DFT results

- PdPt5B4 (space group C2): r2SCAN+rVV10 (remark: doubtful: it includes the strain energy of another functional's geometry) formation energy referenced to the R-3c phases of Pt3B2 and Pd3B2 -11.94 meV atom⁻¹